{"compound": "HfTaMn", "space_group": "#74", "method": "r²SCAN", "mean atomic volume [A^3/atom]": 17.3}
{"compound": "AgBiOS", "space_group": "#129", "system": "(102)-oriented surface", "method": "r2SCAN+rVV10", "IP [eV]": 4.61}